1. wurtzite AlN (P63mc), Sc on Al's site next to Y on Al's site, charge -1, spin 1/2, about C1 symmetry, nucleus: Al with 4 N at 1.86 to 1.93 Å, 3.04 Å from the atom with the most spin: PBEsol on HSE06 geometries (remark: the isotropic part lacks core polarization) isotropic ²⁷Al hyperfine coupling a 23.9 MHz, axial ²⁷Al hyperfine coupling b (A∥ = a + 2b) 6.22 MHz
2. alpha-aluminum oxide, F-for-O substitution next to an Y-for-Al substitution (FO–YAl), charge 0, spin 1/2, about C1 symmetry, nucleus: Al with 6 O at 1.77 to 2.00 Å, 3.6 Å from the atom with the most spin: DD-PBE0 on HSE06 geometries (remark: this charge is never the stable one; the isotropic part lacks core polarization) isotropic ²⁷Al hyperfine coupling a 28.6 MHz, axial ²⁷Al hyperfine coupling b (A∥ = a + 2b) 1.42 MHz